At the the study of a defect in HSE06 (with r²SCAN's lattice and size correction) level, Mo at the Bi position in Bi2O2S (space group Pnnm) shows a deepest defect level from the nearest band edge (HSE06) of 0.67 eV. According to r2SCAN, TaCo4Ni15 (space group P4/mmm) has a K_0 of 217 GPa. At the r2SCAN level, ordered Cd0.25Zn0.75O (space group Pmn21) shows a net magnetization of 0.00 μB per atom. At the r²SCAN+rVV10 level, Pr2RbTe3 (space group P-3m1) shows a mass density of 5.65 g/cc, an energy above the convex hull of competing phases of 1 meV per atom and a DOS at the Fermi level of 0.29 per eV per atom.